DFT results

Formula & Case & Functional & Remark & Result \\
\hline
otherwise H-covered Si(001)-2×1 & band of the scissor of SiH2 bonded to C and Ge (one mode per cell) at the reacting site after the step SiH3CH3(g) → SiH2CH3* + H* (at the two atoms of one dimer (bare Ge and bare Ge)), 2.4 nm² cell & PBEsol & the product may have lower forms & band position (harmonic approximation) 887 cm⁻¹ \\
α-cristobalite SiO2(101) with 4.9 single silanols per nm² & band of the torsion of OH bonded to Si (the higher in wavenumber of 2 such; one mode per cell) at the reacting site after the step O-Hf(C5H5)(NMe2)2* → O-HfH(C5H5)(NMe2)* + MeN=CH2 (earlier: HfCp(NMe2)3 binds at O-H and loses NMe2 as HNMe2), 1.6 nm² cell & r2SCAN+rVV10 & such values missed their lab check in r2SCAN+rVV10; the product may have lower forms; less sure, as it couples to atoms that were held & band position (harmonic approximation) 571 cm⁻¹; harmonic frequency of the deuterated isotopologue (D replacing H) 411 cm⁻¹ \\